Computed values

When LuAu2 [P6/mmm] is calculated with rev-vdW-DF2, the mean density of states in a window of roughly ±0.4 eV centred on E$_{F}$ is 0.558 states/eV per atom.
We ran r2SCAN on BiSc$_{4}$Se$_{3}$ [Pmmm] and found that its mean density of states in a window of roughly ±0.4 eV centred on E$_{F}$ is 0.575 states/eV per atom and its energy relative to the I4/mmm ordering is -11.49 meV atom⁻¹.
When NiAuCu2In8 [I4/mmm] is calculated with AM05 (remark: doubtful), the mean density of states in a window of roughly ±0.4 eV centred on E$_{F}$ is 0.393 states/eV per atom.
When CoAgCu6 [Pmm2] is calculated with r2SCAN, the mean density of states in a window of roughly ±0.4 eV centred on E$_{F}$ is 0.397 states/eV per atom and the largest on-site spin moment is 1.995 μ_B.
We ran HSE06 on Pd$_{9}$Fe$_{2}$Hf [P4/mmm] and found that its mean density of states in a window of roughly ±0.4 eV centred on E$_{F}$ is 0.318 states/eV per atom, its spin polarization around the Fermi energy is -15.76 % and its largest on-site spin moment is 3.884 μ_B.
We ran r2SCAN on Sn$_{2}$P$_{3}$O$_{10}$ [Cm] (remark: doubtful: the average over energy may be far from the value at the Fermi level itself, and can even change the other way) and found that its mean density of states in a window of roughly ±0.4 eV centred on E$_{F}$ is 0.227 states/eV per atom.
We ran rSCAN on Fe$_{2}$TeS$_{6}$ [P4$_{2}$/mnm] (at 5 gigapascals) and found that its mean density of states in a window of roughly ±0.4 eV centred on E$_{F}$ is 0.511 states/eV per atom, its spin polarization around the Fermi energy is -21.18 % and its largest on-site spin moment is 1.822 μ_B.
We ran PBEsol on Sc6Ag2Ga3Sn [I4mm] and found that its mean density of states in a window of roughly ±0.4 eV centred on E$_{F}$ is 0.766 states/eV per atom.
When Bi$_{2}$Ni$_{9}$Mo [P4/mmm] is calculated with MS2, the mean density of states in a window of roughly ±0.4 eV centred on E$_{F}$ is 0.873 states/eV per atom.
When VNb$_{15}$ [Cmmm] is calculated with WC, the mean density of states in a window of roughly ±0.4 eV centred on E$_{F}$ is 1.437 states/eV per atom.
We ran BEEF-vdW on IrFeMg [Imma] (up-up-down-down magnetic structure) and found that its mean density of states in a window of roughly ±0.4 eV centred on E$_{F}$ is 0.893 states/eV per atom, its largest on-site spin moment is 2.237 μ_B and its total energy with respect to the ferromagnetically initialised state is 22.48 meV per Fe atom.
We ran HSE06+D3(BJ) on VWS3Se [P3m1] and found that its mean density of states in a window of roughly ±0.4 eV centred on E$_{F}$ is 0.085 states/eV per atom, its spin polarization around the Fermi energy is -15.26 % and its largest on-site spin moment is 1.070 μ_B.